First-principles data

| crystal | case | theory | remark | bond length O-Si [Å] | bond length O-Sn (to the adsorbate) [Å] |
|---|---|---|---|---|---|
| non-crystalline SiO2 carrying 4.1 OH per nm² of surface | surface O atom (bonded to Si, and to Sn of the adsorbate; 0.4 Å below the adsorbate-free surface's top heavy atom) beside reacted Sn(NMe2)4 (turned into C8H25N4Sn (with H from the slab, on O)), areal coverage of 0.69 per square nanometer | r2SCAN+rVV10 | one small patch, and a learned potential made the glass; the surface is metastable, as it has a lower form; other products may be lower | 1.59 | 2.05 |